| crystal | symmetry | system | functional | volume [Å³ per atom] |
|---|---|---|---|---|
| rhombohedral ordered PbS$_{0.5}$Se$_{0.5}$ | R$\bar{3}$m, no. 166 | - | optB88-vdW | 28.2 |
| monoclinic In$_2$Ga$_2$AlSb$_5$ | C2, no. 5 | - | PET-OMAD-S (machine-learned potential) | 31.0 |
| orthorhombic InGa$_2$Al$_2$P$_5$ | Imm2, no. 44 | - | vdW-DF-cx | 21.8 |
| monoclinic HgSiO$_3$ | C2/m, no. 12 | at a pressure of 6 GPa | PBE | 11.4 |
| tetragonal VFeNiB | I$\bar{4}$, no. 82 | - | PBE | 10.0 |
| hexagonal TaAs | P6$_3$mc, no. 186 | - | PET-MAD-S 1.6 (machine-learned potential) | 18.7 |
| tetragonal ordered Sn$_{0.5}$Ge$_{0.25}$Si$_{0.25}$ | P$\bar{4}$m2, no. 115 | at a pressure of 3 GPa | GFN1-xTB (tight binding) | 26.8 |
| tetragonal BaCaHfTiO$_6$ | I$\bar{4}$, no. 82 | at a pressure of 7.5 GPa | LDA | 11.9 |